Computed values

bare, unpassivated (0001) surface of the α polymorph of Al2O3, surface Al atom (bonded to 3 O, and to O of the adsorbate; 0.2 Å above the adsorbate-free surface's top heavy atom) beside reacted SiMe3(OMe) (split into C3H9OSi (on Al and O) and CH3 (on Al)), 0.73 nm⁻² coverage; r²SCAN on r²SCAN+rVV10 geometries (remark: other products may be lower); ground-state q_Bader(Al) 2.47 e; Bader atomic charge q(Al) in the core-hole final state, hole charge counted 2.97 e
gaseous aluminium monochloride (AlCl), Al atom (bonded to Cl), molecule in isolation; r²SCAN on r²SCAN+rVV10 geometries; ground-state q_Bader(Al) 0.83 e; Bader atomic charge q(Al) in the core-hole final state, hole charge counted 1.45 e
bare AlN(10-10), surface Al atom (bonded to 3 N, and to O of the adsorbate; 0.1 Å above the adsorbate-free surface's top heavy atom) beside intact adsorbed acetylacetone (enol), coverage 1.08 per nm²; r²SCAN on r²SCAN+rVV10 geometries (remark: at best metastable, as a reacted form is lower); ground-state q_Bader(Al) 2.43 e; Bader atomic charge q(Al) in the core-hole final state, hole charge counted 2.75 e
clean RuAl(110) slab, surface Al atom (bonded to 6 Ru and 2 Al, and to F of the adsorbate; 0.2 Å above the adsorbate-free surface's top heavy atom; one of 2 alike) beside intact adsorbed SiF4, 1.00 nm⁻² coverage; r²SCAN on r²SCAN+rVV10 geometries (remark: partly dissociated, with a bond stretched by over 18%; at best metastable, as a reacted form is lower); ground-state q_Bader(Al) 1.96 e; Bader atomic charge q(Al) in the core-hole final state, hole charge counted 0.73 e
hydroxylated α-cristobalite SiO2(101) (single silanols, 4.9 OH/nm²), Al atom (in C3H8AlO2; bonded to 2 O, and to 2 O of the surface) of the adsorbed product of the step O-AlMe(OiPr)* + H2O → O-Al(OH)(OiPr)* + CH4 (earlier: AlMe2(OiPr) monomer binds at O-H and loses Me as CH4), 0.61 nm⁻² coverage; r²SCAN on r²SCAN+rVV10 geometries (remark: the product may have lower forms); ground-state q_Bader(Al) 2.48 e; Bader atomic charge q(Al) in the core-hole final state, hole charge counted 2.97 e; Bader electrons gained by the adsorbate upon core-hole creation (overestimates the charge transfer) 0.25
clean NiAl(110) slab, surface Al atom (bonded to 6 Ni and 4 Al, and to Cl of the adsorbate; level with the adsorbate-free surface's top heavy atom; one of 3 alike) beside reacted PCl3 (split into P (on Al and Ni) and 3 × Cl (on Al and Ni)), 1.08 nm⁻² coverage; r²SCAN on r²SCAN+rVV10 geometries (remark: other products may be lower); ground-state q_Bader(Al) 1.74 e; Bader atomic charge q(Al) in the core-hole final state, hole charge counted 0.25 e; CLS_max − CLS_min for Al 2p3/2 over like atoms (initial state) 0.14 eV
one Al atom on free-standing graphene with a single C vacancy, at 2% biaxial tension, where it lands; r²SCAN+rVV10; Bader charge of Al 2.27 e; minimum Al–C separation 1.82 Å
bare Al(111), surface Al atom (bonded to 6 Al, and to Cl of the adsorbate; 0.3 Å above the adsorbate-free surface's top heavy atom) beside intact adsorbed HfCl4, coverage 0.91 per nm²; r²SCAN on r²SCAN+rVV10 geometries; ground-state q_Bader(Al) 0.59 e; Bader atomic charge q(Al) in the core-hole final state, hole charge counted -0.62 e
clean MgO(100) slab, Al atom (bonded to 2 C and Cl, and to O of the surface) of intact adsorbed AlMe2Cl, 0.71 nm⁻² coverage; r²SCAN on r²SCAN+rVV10 geometries; ground-state q_Bader(Al) 2.34 e; Bader atomic charge q(Al) in the core-hole final state, hole charge counted 2.47 e; Bader electrons gained by the adsorbate upon core-hole creation (overestimates the charge transfer) 0.20
HfZrO4 (Pc), Al on Zr's site next to Si on Hf's site, polar orthorhombic phase, Hf and Zr in alternate (001) planes, charge -1, atom: Al with 6 O at 1.90 to 2.10 Å, part of the defect; DFT-r2SCAN; Al Bader charge q (ground state) 2.52 e
clean TiN(100) slab, Al atom (bonded to O and 2 C, and to N of the surface) of intact adsorbed AlMe2(OiPr), 0.86 nm⁻² coverage; r²SCAN on r²SCAN+rVV10 geometries; ground-state q_Bader(Al) 2.35 e
an extra Al atom in amorphous Y2Si2O7, charge +1, mean over cells; DFT-r2SCAN (remark: a learned potential made the glass; charge or spin leaves the guest in some cells; an electronic state is unsure); Bader atomic charge of Al at the TS of the hop 2.57 e; total spin magnetic moment at the top of the migration barrier 0 μB; distance between Al and the closest neighboring atom in the activated state of migration 1.73 Å; elastic strain energy of the glass network at the migration transition state 9.80 eV
cubic gallium arsenide (GaAs) (F-43m, no. 216), Al substituting for Ga at an extrinsic stacking fault (ESF) on (111), in the q = 0 charge state; r²SCAN (VASP); net atomic charge of Al from Bader analysis, site nearest the fault plane 2.0 e; minimum Al–As separation for the site nearest the fault plane 2.454 Å; off-center displacement of Al at the site closest to the fault plane 0.01 Å; Bader charge of Al far from the fault 2.0 e; distance from Al to its nearest As neighbor in the bulk-like region far from the fault 2.453 Å; Al off-site displacement (far from the fault plane) 0.00 Å